Simulation summary

| Formula | Space group | System | Theory | Remark | Surface energy [J/m²] |
|---|---|---|---|---|---|
| intermetallic PdAgSn4(101) surface | P4/mmm | t_film = 3.8 Å | r²SCAN | - | 0.51 |
| intermetallic MnIr2Ni6(001) surface | P-1 | t_film = 10.8 Å | r²SCAN | not the ground state | 2.47 |
| Hf3BSe3(010) surface | P21/m | t_film = 8.9 Å | r²SCAN | - | 1.41 |
| silver gallium sulfide Ag2GaS3 | Cc | (010)-oriented surface, t_film = 12.0 Å | PET-OMat-S (machine-learned potential) | - | 0.35 |